Computed values

formula, case, functional, remark, largest displacement of a host atom [Å], strain energy of the host lattice [eV]
atomic Cl on the Ir(100) surface, "1.7 Cl atoms/nm², most stable site", rev-vdW-DF2, "the real surface reconstructs, unlike this one", 0.10, 0.11